Calculated properties

Within HLE16, MgHg₂STe₂ (Cm, #8) is found to have an electron effective mass m* of 0.13 mₑ.

Within r2SCAN, Co₃CuAl₄ (P2/m, #10) (+1.2% uniaxial strain along [001]) is found to have an average volume per atom of 11.9 A^3/atom.

Within PBEsol, Ta5Nb2 (I4/mmm) is found to have a density of states within about 0.2 eV of the Fermi energy of 1.340 states/eV per atom.

Within PET-MAD-S 1.6 (machine-learned potential), Cu2GeSSe2 (Cmc21) (+2.25% shear strain between [100] and [010]) is found to have an elastic strain energy of 0.892 meV/atom and a shearing stress of 0.626 GPa.

Within CAM-B3LYP+SOC, C4Br2F6Te (C2/c) is found to have a calculated band-gap energy of 6.42 eV.

Ga₂Al₄N₃As₃ (P3m1, #156) (-0.8% uniaxial strain along [1-100]) was studied in PBEsol, where its mean transverse strain ε_trans equals 0.244 %.

MnPdPt₂Ni₂ (P2/m, #10) was studied in PBEsol+DMFT, where its calculated band-gap energy equals 0.00 eV.

Within PBEsol, Ac₂SH₄ (R3̄m, #166) is found to have an elastic stiffness constant C13 of 33.75 GPa, an elastic stiffness constant C33 of 119.5 GPa, an elastic stiffness constant C44 of 29.27 GPa, a ν (Hill average) of 0.260, a longitudinal wave speed cL in a polycrystal of 4.128 km s⁻¹ and a vt (polycrystal) of 2.352 km s⁻¹.

Within r2SCAN, Cs₂GeI₄ (I4/mmm, #139) is found to have a formation enthalpy of -1.31 eV atom⁻¹.

Within MACE-MPA-0 (machine-learned potential), Cu6Fe2GeS8 (P-4m2) (remark: not the ground state; without LO-TO splitting) is found to have a highest-frequency Γ mode without LO–TO splitting of 348 1/cm.

Within r2SCAN, TaW₃Mo₄Ru₄Pt₄ (Immm, #71) (-4.5% biaxial strain in the (001) plane, other dimensions held) is found to have an average nearest-neighbor distance ⟨dNN⟩ of 2.631 Å, a distance from tungsten to the closest atom in its first coordination shell of 2.614 Å and a longest W–neighbour distance in the first coordination sphere of 2.712 Å.

Within r2SCAN, BaRuPtO₆ (P312, #149) is found to have an average volume per atom of 15.1 A^3/atom.